{"compound": "La4GeSe2S", "space_group": "No. 74", "method": "r²SCAN+rVV10", "CIELAB lightness": 59, "a*": 1, "CIELAB yellow-blue coordinate b*": 3, "C*_ab": 3}
{"compound": "ZnIrRuTa", "space_group": "No. 216", "method": "r2SCAN", "CIELAB lightness": 78, "a*": 1, "CIELAB yellow-blue coordinate b*": 5, "C*_ab": 5}